Computed values

According to PBEsol, S at the asymmetric 82° grain boundary (-1 3 -2)/(-1 0 1) in C54 TiSi2 (lowest arrangement found, 4.97 solute atoms per nm², with a the shortest axis and c the longest) (remark: not checked against measurements; the solute changed the boundary's structure; a lower structure may exist) has a segregation energy from its most stable site in bulk TiSi2 (negative if bound) (mean per solute atom) of -2.93 eV.